First-principles data

## gallium dangling bond back-bonded to three N atoms with an O atom added, near the interface of SiO2 on the polar faces of Al0.25Ga0.75N, 0.6 Å inside Al0.25Ga0.75N from interface 1, where its (0001) metal face meets SiO2
TASK results
remark: one site in one model; a lower structure may be missing; the passivant also bonds to other atoms; the passivant doesn't stay bonded at the defect; the defect moves or rebonds away from this site; the same calculation in HSE06 missed its lab check
+1/-1 CTL relative to the Al0.25Ga0.75N VBM: 0.48 eV

## Mo3Si [Pm-3n], argon trapped by the silicon vacancy, Ar coordinated by 12 Mo, vacancy formation energy included, Ar referenced to Ar gas and removed Si to elemental Si
r2SCAN+rVV10 on rescaled r2SCAN geometries results
remark: not checked against measurements
solution energy without ZPE correction: 10.73 eV
solution energy E_sol with r²SCAN ZPE: 10.75 eV

## clean (111) surface of aluminum, band of the scissor of CH2 bonded to C and Ru (mixed with the C-C stretch of CH2 bonded to C and Ru; 2 modes per cell) at the reacting site after the step Ru(dmbd)(CO)3 → Ru(dmbd)(CO)2* + CO* (dmbd = 2,3-dimethylbutadiene), 1.1 nm² surface cell
r2SCAN+rVV10 results
remark: the product may have lower forms
share of the assigned vibration in the band: 61 %

## zinc blende Al0.75Sc0.25N with Mg on 8.33% of the cation sites and Zr on 8.33% of the cation sites, stress-free, one quasi-random Al28Sc12Zr4Mg4N48 cell
DFT-PBEsol results
remark: not checked against measurements
energy difference from the wurtzite phase, E − E_wurtzite: 113.5 meV per formula unit

## Si, Pt_Si–Sb_Si center, global-minimum configuration found for each charge state
DFT-HSE06 results
remark: the spin is unsure
ε(0/-1) − E_VBM at ΔV/V = -1.5% (hydrostatic): 0.928 eV
ε(0/-1) − E_VBM at ΔV/V = +1.5% (hydrostatic): 0.929 eV
ε(0/-1) − E_VBM at -2% (001) biaxial strain, lowest-energy orientation: 0.863 eV
ε(0/-1) − E_VBM at +2% (001) biaxial strain, lowest-energy orientation: 0.680 eV
(0/-1) charge transition level above the VBM at -1% strain under uniaxial stress along [110], most favorable defect orientation: 0.852 eV
(0/-1) charge transition level above the VBM at +1% strain under uniaxial stress along [110], most favorable defect orientation: 0.888 eV

## substitutional Ge on the Ir site in amorphous Ir45Ta55, average over sites
PBEsol on r2SCAN geometries results
remark: the same calculation in r2SCAN missed its lab check; a learned potential made the glass; only 2 sites gave a value; sites were chosen for an easy hop of the host's atom
relative activation energy for vacancy hopping vs Ir (barrier difference less binding): -0.59 eV

## In-Ga-Zn oxide (amorphous, 3:2:1 metal atomic ratio), Ga atom (bonded to 4 O; to 5 O without the defect; 3.34 Å from the defect) at an O vacancy (charge 0; the missing O was bonded to 1 In, 1 Ga and 1 Zn; nearest metals Zn at 2.1 Å, In at 2.3 Å, Ga at 2.5 Å, Ga at 2.6 Å and Zn at 3.2 Å)
DFT-r2SCAN results
remark: not checked against measurements; a learned potential made the glass; with the core hole its sign may differ
initial-state Ga 1s binding energy relative to the average for gallium in the defect-free film: -0.11 eV
initial-state chemical shift of the Ga 1s XPS binding energy from the same atom's defect-free value: -0.13 eV

## silylated SiO2 (α-cristobalite, (101) face) with 2.4 –OSi(CH₃)₃ and 2.4 residual OH per nm², C atom (in a molecule with no bond to the surface; bonded to 2 H, C and Zn; one of 2 alike) of intact adsorbed ZnEt2, areal coverage of 0.61 per square nanometer
PBEsol ΔSCF on r2SCAN+rVV10 geometries results
remark: not checked against measurements; one of several forms of this termination
core-level C 1s binding-energy shift relative to C bonded to 2 H, C and Zn in gaseous ZnEt2: -1.28 eV

## NbC [Fm-3m], boron trapped by the carbon vacancy, B uptake from B2H6 with H2 evolution, at a site bordered by 6 Nb, counting the cost of creating the vacancy by moving one C to its elemental phase
r2SCAN+rVV10 on rescaled r2SCAN geometries results
remark: not checked against measurements; the defect's cell may have distorted, which slightly raises its energy
solution energy without ZPE correction: 0.22 eV
solution energy E_sol with r²SCAN ZPE: -0.10 eV

## a Si dangling bond (backed by three O) near the interface of SiO2 on Si(001) (model 4), 3.3 Å into the amorphous SiO2 from interface 1, total charge 0, reaction: Si• + HF → Si-F + H
RPBE results
remark: one path at one site in one model; the released atom ends up bonded, not free; the reactants have a lower arrangement; not checked against measurements
initial-state energy relative to the isolated neutral dangling bond and gas-phase HF: 0.34 eV

## fluorinated wurtzite ZnO(10-10), with 11.9 F per nm², surface Zn atom (bonded to 2 F and O, and to I of the adsorbate; 1.3 Å below the adsorbate-free surface's top heavy atom) beside reacted SiH2I2 (split into FH2ISi (with F from the slab, with no bond to the surface) and I (on Zn)), coverage 0.75 per nm²
PBEsol ΔSCF on r2SCAN+rVV10 geometries results
remark: its lab check passed, but had no case like this; the surface is metastable, as it has a lower form; its calibration, in a metal, may not carry over; other products may be lower
BE(Zn 2p3/2) relative to E_vac of the surface prior to adsorption (single-line experimental calibration): 1028.39 eV

## SiC [F-43m], Ga_Si at the Si core of the 30° Shockley partial dislocation, Burgers vector 1/6⟨112⟩, line along ⟨110⟩, glide plane (111), core structure: glide set, with its core atoms paired along the line, one defect per 12.3 Å of line
DFT-r2SCAN results
shortest interatomic distance to Ga at the core in charge state +1: 1.90 Å
q_Löwdin(Ga) at the dislocation core, defect charge q = +1: 0.62 e
lowest-energy site to core center distance (q = +1): 0.6 Å
percentage excess in Voronoi volume, in the pristine core, at its preferred site in charge state +1: 11.9 %